compound & system & method & rise of the SiH (at 6.84 fs) [Å] & rise of the SiH (at 14.16 fs) [Å] & rise of the SiH (at 22.79 fs) [Å] & rise of the SiH (at 32.39 fs) [Å] & rise of the SiH (at 44.21 fs) [Å] & rise of the SiH (at 58.69 fs) [Å] \\
\hline
clean Si(100)-p(2×2) buckled-dimer surface after addition of 5.1 H atoms per nm² & recoil ejection of SiH from the surface, 1.18 nm² cell, 0 K, one simulation of a 9.696 eV kick along the outward normal to the whole SiH unit, which is anchored by 3 Si-Si bonds and whose Si sits 1.39 Å below the top atom & r²SCAN molecular dynamics & 0.54 & 1.05 & 1.56 & 2.02 & 2.51 & 3.01 \\